Compound & Symmetry & Case & Functional & Remark & Surface energy [J/m2] & lab value \\
\hline
AlO(OH) & Pmn21 & (010) surface & r2SCAN+rVV10 & - & 0.90 & AlO(OH) (boehmite, Cmcm): mean surface energy 0.5 J/m² \\
Mn$_{7}$SiO$_{16}$ & Cmmm, #65 & (100) surface plane & r2SCAN+U & may be polar & 1.29 & - \\
Sb$_{5}$B$_{24}$O$_{2}$N$_{22}$Br$_{6}$F & P1, #1 & (017) surface plane & r2SCAN+rVV10 & may be polar & 0.20 & - \\
U$_{2}$Ir$_{3}$Zn & P6$_{3}$/mmc, #194 & (10$\bar{1}$3) surface plane & r2SCAN & - & 1.81 & - \\
Tl$_{2}$SnGeTe$_{4}$ & I$\bar{4}$2m, #121 & (110) surface plane & r2SCAN & - & 0.14 & - \\
CoRhSi & Pnma, #62 & (013) surface plane & r2SCAN & - & 2.13 & - \\
Fr4MnCl6 & I4/mmm & (001) surface, another cut, no spin & r2SCAN+U+rVV10 & - & 0.16 & - \\
Ti4Mo2Fe7 & R-3m & (10-11) surface & r2SCAN & - & 2.72 & - \\
Cs4PH2I3 & Fmm2 & (113) surface & r2SCAN & - & 0.15 & - \\
Sc$_{8}$Ni$_{5}$Ga$_{3}$ & Pm$\bar{3}$m, #221 & (321) surface plane, treated as non-magnetic & PBEsol & - & 1.52 & - \\
gamma-CuCl & - & (100) surface plane & r2SCAN & - & 0.11 & - \\
ScPtAl & I4mm, #107 & (001) surface plane & r2SCAN & - & 1.61 & - \\
K2Mo2O7 & C2/c & (001) surface & r2SCAN & perhaps lowered by a distortion & 0.21 & - \\
Al$_{3}$RhO$_{6}$ & R3, #146 & (0001) surface plane & r2SCAN+rVV10 & - & 2.01 & - \\
Fe$_{3}$Ni$_{17}$Ge$_{4}$ & P$\bar{6}$2m, #189 & (11$\bar{2}$0) surface plane & r2SCAN & - & 1.73 & - \\
Cr$_{2}$GeC MAX phase & - & (10$\bar{1}$2) surface plane & r2SCAN & - & 1.65 & - \\
Pb$_{2}$AsI & R$\bar{3}$m, #166 & (0001) surface plane & r2SCAN+rVV10 & - & 0.35 & - \\
Pd$_{8}$Pb & I4/mmm, #139 & (411) surface plane & r2SCAN & - & 1.45 & - \\
CsRbKAuPb$_{3}$Sn & Pmn2$_{1}$, #31 & (102) surface plane & r2SCAN+rVV10 & may be polar & 0.34 & - \\
V$_{4}$Pd & I4/m, #87 & (310) surface plane & r2SCAN+rVV10 & - & 2.92 & - \\
hematite (Fe$_{2}$O$_{3}$) & - & (0001) surface plane & r2SCAN & - & 1.33 & Fe2O3 (haematite, R-3c): mean surface energy 1.357 J/m² (surface free energy in vacuo) \\
Mn5SiO12 & Cmmm & (100) surface & r2SCAN+U & - & 1.16 & - \\
Rb6Co2O7 & P21/c & (110) surface & r2SCAN & may be polar & 0.38 & - \\
Pb$_{3}$YBiSe$_{3}$ & Pm$\bar{3}$m, #221 & (110) surface plane & r2SCAN+rVV10 & - & 0.36 & - \\
Li4Mn(PO4)P & P-421m & (203) surface & r2SCAN & perhaps lowered by a distortion & 0.87 & - \\
Zr$_{2}$TiO$_{6}$ & P$\bar{1}$, #2 & (110) surface plane & r2SCAN & - & 0.87 & - \\
MnCoSi & P-62m & (21-31) surface & r2SCAN & - & 1.98 & - \\
WMoB & P4/mbm, #127 & (211) surface plane & r2SCAN & - & 3.23 & - \\
RuSb & Pnma & (210) surface & r2SCAN & - & 1.40 & - \\
ZnBe$_{3}$O$_{4}$ & I$\bar{4}$2m, #121 & (102) surface plane & r2SCAN & - & 1.26 & - \\
TiMnFeGa & F-43m & (311) surface & r2SCAN+rVV10 & - & 2.31 & - \\
spinel Ge$_{3}$N$_{4}$ & - & (210) surface plane & r2SCAN & - & 2.18 & - \\